PBEsol on HSE06 geometries run on monoclinic HfO2 (space group P21/c), F on O's site next to Nb on Hf's site, charge -1, spin 1/2, on the O site with 3 Hf at a mean 2.08 Å, about C1 symmetry, nucleus: Hf with 7 O at 2.01 to 2.29 Å, 4.01 Å from the atom with the most spin (remark: hardly checked against measurements for such a metal; this charge is never the stable one; the isotropic part lacks core polarization) finished: A_iso(¹⁷⁷Hf) = 7.03 MHz, dipolar ¹⁷⁷Hf hyperfine coupling constant T (A∥ = a_iso + 2T) = 0.28 MHz